Formula	Case	Functional	Remark	Energy of the substitutional O above the most stable state of O there [eV]
O diffusing along the Ir(111)/TiN(111) CSL interface (Ti termination)	16:13 coincidence cell, rotation angle 13.9°, TiN strained by 0.8% and 0.8%	DFT (r2SCAN)	this method missed its lab check; an idealized interface; metastable, as the host can rebuild around the defect	0.45